Simulation summary

When NH$_{3}$ overlayer on Rh(100) (supercell area of 1.16 nm²) is calculated with rev-vdW-DF2 (remark: at best metastable in rev-vdW-DF2; a forced packing, past saturation), the mean adsorption energy per adsorbate at 8.6 per nm² (negative values mean binding) is -0.46 eV. We ran ωB97M-V/C-PCM//B3LYP-D4 on the Si-O bond-breaking step in wet etching of Hf silicate by aqueous H$_{3}$PO$_{4}$ (cluster model Si(OH)$_{3}$-OHf(OH)$_{3}$) (microsolvated by 3 extra waters, 1 mol/L etchant, associative route) (remark: this method missed its lab check; in ωB97M-V/SMD it lies below a neighboring minimum, so is no barrier from that side; includes the metal's uptake of water; the metal may hold too few waters; forms with a further bridge, which can be much lower, were left out) and found that its free energy of the third activated complex (H transfer) relative to the sum of the individual reactant free energies at 25 °C is -25.8 kJ mol⁻¹. When the etch step (*O)SiF3 + Cl(g) → *O• + SiClF3(g) (Cl• breaking the last Si-O back bond, from the Si side; once the site has reacted with 2 HF) on amorphous SiO$_{2}$ (4.1 F nm⁻²) (initial bond lengths at one Si site: Si–F 1.56, 1.57, 1.57 Å, Si–O 1.60 Å, cell area 1.45 nm²) is calculated with HSE06-D3(BJ)//r2SCAN+rVV10 with a ωB97M-V cluster correction (remark: r2SCAN+rVV10 missed its lab check on barriers; one patch of a glass that a learned potential made; one site of one small amorphous model; semilocal DFT tends to lower or remove radicals' barriers; the surface is metastable, as it has a lower form; without the halogen atom's spin-orbit coupling), the transition state energy with respect to the separated reactants is 1.44 eV. When Hf_In point defect close to the interface of amorphous HfO$_{2}$ on amorphous In$_{2}$O$_{3}$ (6.6 Å from interface 1 in a-In$_{2}$O$_{3}$, coordinated by 6 O) is calculated with hybrid DFT (HSE06) (remark: one site in one model; shallow levels aren't counted), the q for E$_{VBM}$ ≤ E$_{F}$ ≤ E$_{CBM}$ in a-In$_{2}$O$_{3}$ is 1 e. When a Ga atom (neighbours O at 1.87, 1.88, 1.89 and 1.89 Å; nearest metal In at 2.90 Å; 2.15 Å from the defect) at an O vacancy (charge +2; the missing O was bonded to 1 In and 2 Ga; nearest metals Ga at 2.1 Å, Ga at 2.2 Å, In at 2.3 Å, Ga at 3.2 Å and In at 3.5 Å) in amorphous In-Ga mixed oxide with a molar In-to-Ga ratio of 2:1 is calculated with HSE06 ΔSCF on r2SCAN geometries (remark: not checked against measurements; a learned potential made the glass; without the cell's charged background, about 0.2 eV higher per unit of positive charge), the core-electron binding energy shift ΔCEBE of Ga 2p from the Ga mean in the defect-free film is 0.21 eV. We ran ωB97X-D3(BJ) on an intermediate of the gas-phase ligand exchange Ni(acac)2 + AlH(CH3)2 → NiH(acac) + Al(acac)(CH3)2 (triplet, with both the old and the new bonds; acac: acetylacetonate) (remark: a ground state's spin is unsure) and found that its entropy change from the isolated reactants at 298 K and 1 bar is -189.6 J/(mol K). When a Zn atom (bonded to 4 O; to 5 O without the defect; 3.02 Å from the defect) at an O vacancy holding one H (charge -1; as H on metal; the missing O was bonded to 2 Ga and 1 Zn; nearest metals Ga at 1.9 Å, Zn at 2.1 Å, Ga at 2.6 Å, Zn at 3.0 Å and Zn at 3.1 Å) in amorphous Ga-Zn mixed oxide with a molar Ga-to-Zn ratio of 1:1 is calculated with HSE06 on r2SCAN geometries (remark: such values missed their lab check; a learned potential made the glass; metals trap two of the electrons), the ⁶⁷Zn C_Q is 35.6 MHz. We ran B3LYP-D4/C-PCM on the second transition state in the aqueous oxidation of the Si-H bond of SiH(GeH3)2-H (a cluster model of SiGe) by H2O2 with F⁻ (3 further explicit waters, etchant at 1 mol/L, its parts already together, multistep oxidation; at this point: H-O forms, Si-H breaks, O-O breaks and H transfer) and found that its Si–H distance to the leaving group is 1.561 Å and its imaginary frequency (absolute value) is 689 cm⁻¹. When the formation of IrH(Me-amd)(SiHCl$_{2}$)(CO)$_{2}$ from Ir(Me-amd)(CO)$_{2}$ and SiH$_{2}$Cl$_{2}$ by gas-phase oxidative addition (Me-amd: N,N'-dimethylacetamidinate) is calculated with r2SCAN-D4//ωB97X-D3(BJ) (remark: the same calculation in ωB97M-V missed its lab check on transition metals' reaction enthalpies), the Δ$_{r}$H(298 K) is -77.1 kJ mol⁻¹. When $\mathrm{Ag_{i}}$ in HfO$_{4}$Zr (#65) is calculated with DFT (r2SCAN), the Bader charge on Ag for defect charge state q = +3 is 1.08 e, the Bader charge on Ag for defect charge state q = +2 is 0.83 e, the Bader charge on Ag for defect charge state q = +1 is 0.51 e and the Bader charge on Ag for defect charge state q = -1 is -0.23 e. We ran LAK on r2SCAN geometries on an O atom (bonded to 1 Ga and 2 Zn; 2.97 Å from the defect) at an O vacancy holding one H (charge -1; as H on metal; the missing O was bonded to 2 In and 2 Zn; nearest metals Zn at 1.8 Å, Zn at 1.9 Å, In at 2.4 Å, In at 3.1 Å and Zn at 3.5 Å) in amorphous InGaZnO_x (In/Ga/Zn molar ratio 2/1/3) (remark: such values missed their lab check; a learned potential made the glass; the structure isn't a minimum in HSE06; it may ionize in a larger cell; metals trap two of the electrons, and in HSE06 such forms are almost never as stable as charge +1) and found that its ¹⁷O quadrupolar coupling constant C_Q is 4.59 MHz. When $\mathrm{Ni_{La}}$ in hexagonal La$_{2}$O$_{3}$ (#164) (total magnetic moment 4 μB for q = +1 and 3 μB for q = 0) is calculated with DD-r2SCAN (remark: the same atoms are lower as another defect; the host also self-traps holes; such values missed their lab check), the vertical emission energy for radiative hole capture at charge state 0 is 0.18 eV and the vertical excitation energy from the VBM to the defect level, initial charge state +1 is 2.44 eV. We ran r2SCAN+rVV10 on a C atom (bonded to 3 H and C; C-C 1.52 Å) of intact adsorbed acetylacetone (enol) on bare β-Ga2O3(010) (coverage 0.73 per nm²) (remark: the surface is metastable, as it has a lower form; at best metastable, as a reacted form is lower; a bond of the surface opens) and found that its distance from C to its nearest bonded H neighbour is 1.09 Å, its longest C-H bond distance is 1.10 Å and its height relative to the topmost heavy atom of the surface before adsorption is 2.3 Å. When the splitting of InF$_{2}$(H$_{2}$O)-OIn(OH)$_{2}$(H$_{2}$O) (In$_{2}$O$_{3}$ model cluster) at the In–O bond by H$_{2}$O$_{2}$ (its O–O bond remaining unbroken) under aqueous conditions (3 additional explicit waters, etchant concentration 1 mol/L, via initial coordination of the entering group to the metal) is calculated with PBE0-D3(BJ)/SMD//B3LYP-D4 (remark: this method missed its lab check; a structure keeps a stray imaginary mode; the metal has fewer neighbors than in many solids, so may react far more easily than its film; the metal may hold too few waters; ωB97M-V's barriers on metals are below measured ones; forms with a further bridge, which can be much lower, were left out), the Gibbs free energy barrier at 25 °C (largest rise from the reactants or any preceding minimum) is 45.7 kJ mol⁻¹ and the log10 of the pseudo-first-order Eyring rate constant per bond in s⁻¹ at 25 °C and 1 mol/L etchant is 4.8. When Ni-for-Al substitution at the Σ5 (310)[001] symmetric tilt grain boundary in IrAl of CsCl type (on the most open Al site of the GB, 1 solute/0.85 nm²) is calculated with DFT (r2SCAN) (remark: not checked against measurements), the solute segregation energy, referenced to a substitutional site in bulk IrAl (negative values favour segregation) is 0.21 eV. When Se-substituted 2H-WS$_{2}$ (P63/mmc, 1% of S replaced, N_Se = 3.7×10²⁰ cm⁻³) (layered bulk crystal, periodic neutral dopants, pristine r2SCAN+rVV10 cell, no SOC) is calculated with LAK on r2SCAN+rVV10 geometries (remark: not checked against measurements), the v$_{doped}$/v$_{undoped}$ (conduction band velocity, supercell folding corrected, at the filling level for one electron per dopant) is 1.01, the spectral weight retained by the unfolded CB at the energy that one electron per dopant would fill it to is 100 %, the Se contribution to the conduction band at the energy reached by filling it with one electron per dopant is 0.4 % and the contribution of the replaced host atom to the conduction band before doping, at the Fermi level for one electron per dopant is 0.3 %. When an O atom (neighbours Ga at 1.87 Å (which has 4 O), Ga at 1.92 Å (4 O), In at 2.33 Å (6 O), In at 2.34 Å (5 O); 2.58 Å from the defect) at an O vacancy (charge +2; the missing O was bonded to 2 In and 2 Ga; nearest metals Ga at 2.2 Å, Ga at 2.3 Å, In at 2.3 Å, In at 2.4 Å and Ga at 3.6 Å) in amorphous In-Ga mixed oxide with a molar In-to-Ga ratio of 3:1 is calculated with DFT (r2SCAN) (remark: such values missed their lab check; a learned potential made the glass), the ¹⁷O quadrupolar coupling constant C_Q is 3.49 MHz and the quadrupolar asymmetry is 0.11. When an O atom (bonded to 3 In and 1 Zn; 3.50 Å from the defect) at interstitial H (charge -1; as H on metal; nearest metals In at 1.8 Å, In at 2.8 Å, Zn at 2.9 Å, Ga at 3.2 Å and In at 3.2 Å) in amorphous InGaZnO_x (In/Ga/Zn molar ratio 10/1/1) is calculated with DFT (r2SCAN) (remark: not checked against measurements; a learned potential made the glass; usually not the lowest form at this charge; includes a lasting rearrangement of the glass; without the cell's charged background, about 0.2 eV higher per unit of positive charge; with the core hole its sign may differ), the initial-state contribution to the O 1s binding energy shift from the average over O atoms in the defect-free film is 0.32 eV and the O 1s binding energy shift in the initial-state approximation, relative to the same atom without the defect is 0.23 eV. We ran hybrid DFT (HSE06) on O on N's site next to a vacancy of Ga in wurtzite GaN (P63mc) (net spin 1 μB at charge -1 and 0 μB at charge -2) (remark: such values missed their lab check) and found that its 0 K emission peak width (FWHM) for capture of a CBM electron by the -1 charge state is 0.43 eV and its spectral width of the emission at T = 0 K (h⁺ capture, initial q = -2) is 0.35 eV. We ran r2SCAN+rVV10 on a shorted capacitor of wurtzite Al0.67Sc0.33N (0001) on Mo(110) and under Ru(0001) (8 cation planes thick, ordered alloy with zigzag chains of the rarer cation, bcc Mo and hcp Ru strained to fit the film, abrupt single-domain model, polarized away from the top interface) (remark: not checked against measurements) and found that its out-of-plane electric field in the film (negative when opposite to the polarization) is -1.2 MV/cm. We ran hybrid DFT (HSE06) on $\mathrm{Cr_{Ge}}$ in Ge (at the measured lattice, charge -1, spin 3/2, about C3v symmetry, nucleus: Ge with 3 Ge at 2.43 Å and 1 Cr at 2.45 Å, 2.45 Å from the atom with the most spin) (remark: may be spin-contaminated; sensitive to the k-mesh; the isotropic part lacks core polarization) and found that its ⁷³Ge hyperfine principal value A$_{1}$ (ordered by increasing magnitude) is 12.1 MHz, its germanium-73 hyperfine tensor eigenvalue with the middle absolute value is 12.1 MHz and its ⁷³Ge principal hyperfine coupling constant (largest in magnitude) is 14.1 MHz. When the reaction AlI3* → AlI2* + I* on Al/Sc-terminated Al3Sc(111) precovered with 2.5 (MeCp) per nm² (2.03 nm² cell) is calculated with r2SCAN+rVV10//rev-vdW-DF2 (remark: the same calculation in rev-vdW-DF2 missed its lab check on clean surfaces' barriers; the surface itself rearranges; may include a further rebuilding of the surface), the transition-state energy referenced to the vapour-phase reactant is -1.58 eV. We ran B3LYP-D4/C-PCM on the second transition state in the aqueous cleavage of the Ge-S bond of Ge(OH)3-SGeH3 (a cluster model of sulfur-passivated germanium) by HF (3 further explicit waters, etchant at 1 mol/L, associative path; at this point: H transfer) and found that its Ge–S distance to the leaving group is 2.444 Å and its imaginary frequency (absolute value) is 243 cm⁻¹. We ran HSE06 ΔSCF on an N atom (bonded to 3 Si at 1.68 to 1.72 Å; 3.4 Å from the defect's centre; 3.8 Å into the amorphous Si3N4 from the other interface) at interstitial H (charge +1; 4.2 Å into the amorphous Si3N4 from the interface) in a stack of Si$_{3}$N$_{4}$-covered Si(001) (remark: atoms' shifts narrowly missed their lab check; one small model of the interface) and found that its N 1s XPS peak shift toward higher binding energy from the average position inside the amorphous Si$_{3}$N$_{4}$ before the defect is introduced is 0.33 eV. When Na in place of Zn at the 180° domain wall on (21-30) in wurtzite ZnO (an IDB* with a kink every 2½ cells, whose step moves those kinks, charge -1, one defect per 89 Å² of wall) is calculated with r2SCAN+rVV10, the distance from Na to its nearest bonded neighbour at the lowest-energy domain-wall site is 2.16 Å, the QTAIM (Bader) net charge of Na at its lowest-energy position at the domain wall is 0.85 e, the min. Na bond length (preferred domain) is 2.17 Å and the QTAIM (Bader) net charge of Na in its favored domain is 0.85 e. When a freestanding MoSe$_{2}$ monolayer with adsorbed CO (adsorbed as the whole molecule, 0.66 per square nanometre) is calculated with r2SCAN+rVV10, the surface distortion energy is 0.00 eV, the distortion energy of the adsorbate, E$_{dist}$,ads is 0.00 eV, the adsorbate-surface interaction energy E$_{int}$ at the adsorbed geometry is -0.11 eV, the adsorption energy contribution from nonlocal vdW correlation is -0.08 eV, the change in zero-point vibrational energy on adsorption is 0.01 eV and the highest-frequency harmonic mode of the adsorbate is 2185 cm⁻¹. We ran LAK on r2SCAN geometries on an In atom (bonded to 6 O; 3.28 Å from the defect) at an O vacancy holding two H (charge +2; as one H on metal and a hydroxyl; the missing O was bonded to 3 Ga; nearest metals Ga at 2.0 Å, Ga at 2.1 Å, Ga at 2.3 Å, Ga at 2.8 Å and Ga at 3.1 Å) in amorphous In-Ga mixed oxide with a molar In-to-Ga ratio of 1:2 (remark: such values missed their lab check, which had only other elements; a learned potential made the glass) and found that its quadrupole coupling constant C_Q of ¹¹⁵In is 254 MHz. When the reaction Ni(dmap)* → Ni(CH3N(CH3)CH2C(CH3)O)* + H* on Al-terminated Ni2Al3(10-11) (dmap: 1-dimethylamino-2-propoxide) is calculated with harmonic transition-state theory on r2SCAN+rVV10//rev-vdW-DF2 (remark: the same calculation in rev-vdW-DF2 missed its lab check on barriers), the log10 of the forward rate constant in s⁻¹ at 200 °C is -0.5, the log10 of the forward rate constant in s⁻¹ at 300 °C is 1.9, the log10 of the forward rate constant in s⁻¹ at 400 °C is 3.7 and the log10 of the site-normalized backward rate constant in s⁻¹ at unit coverages, 300 °C is 4.6. When HfO$_{2}$ in the tetragonal P42/nmc structure with Lu replacing 6.25% of the cations, charge-balanced by vacancies on 1.56% of the O sites (ε$_{xx}$ = ε$_{yy}$ = +2% referred to the polar phase's (001) plane, this phase's own lowest-energy orientation, one SQS realization, Hf$_{30}$Lu$_{2}$O$_{63}$) is calculated with DFT-LDA (remark: not checked against measurements; the tetragonal cell is distorted, and is tetragonal only on average), the average ion-clamped dielectric constant ε$_{∞}$ is 4.97. We ran HSE06 on r2SCAN geometries on an O atom (bonded to 2 Ga and 1 Zn; 3.31 Å from the defect) at interstitial H (charge +1; as a hydroxyl; nearest metals In at 2.6 Å, In at 2.6 Å, In at 2.6 Å, Zn at 2.7 Å and Zn at 3.0 Å) in amorphous InGaZnO4 (cooled at 3 K/ps) (remark: such values missed their lab check; a learned potential made the glass) and found that its ¹⁷O quadrupolar coupling constant C_Q is 5.30 MHz. We ran ωB97X-D3(BJ) on the gas-phase protolysis Pt(MeCp)(CH3)2(NH2) + NH3 → Pt(MeCp)(CH3)(NH2)2 + CH4 and found that its Pt–C interatomic distance for the bond that reacts in the first reactant is 2.05 Å, its Mayer bond order of the reacting Pt-C bond in the first reactant is 0.94, its q(Pt) (Hirshfeld, reactant 1) is 0.52 e, its reacting H-N bond distance in reactant 2 is 1.01 Å and its H-N Mayer BO (reacting bond, reactant 2) is 1.00. When Y impurity in the Σ5 (001) twist GB of bcc Mo (on the Mo site under the strongest compression, 1 solute/0.99 nm²) is calculated with DFT (r2SCAN) (remark: this method missed its lab check), the segregation energy relative to a substitutional site in bulk Mo (negative = favorable segregation) is -0.02 eV.